First-principles data

Formula; Theory; Minimum adatom–C distance in the ground-state adsorption geometry [Å]; Vertical distance above the outermost atom of the clean surface, at the minimum-energy site [Å]; net atomic charge from Bader analysis at the most stable site [e]; Magnitude of the adatom's Hirshfeld magnetic moment (spin only) at the lowest-energy site [μ_B]
Ta/graphene (single adatom) at 3% biaxial tension; r2SCAN+rVV10; 2.38; 1.84; 0.85; 2.97